Simulation summary

Ba4Sr4CuAg3Sb4 [P-43m] by DFT-PBEsol -> formation energy -0.6 eV/atom